Computed values

crystal; case; theory; remark; energy change on ligand uptake [eV]
fivefold site of GaF3(01-12); reaction Ga* + F* + C2H6(g) → Ga(C2H5)* + HF(g) at a top Ga atom (originally bonded to 5 F), 2.01 nm² cell; rev-vdW-DF2//r²SCAN+rVV10; "not checked against measurements; a state may be metastable"; 1.28
fluorinated α-Al2O3(0001), with 15.3 F per nm²; reaction Al* + F* + Hdmae(g) → Al(dmae)* + HF(g) (dmae = 2-dimethylaminoethoxide) at a top Al atom (originally bonded to 3 O and 3 F), 1.37 nm² cell; ωB97M-V//r²SCAN+rVV10; not checked against measurements; -0.05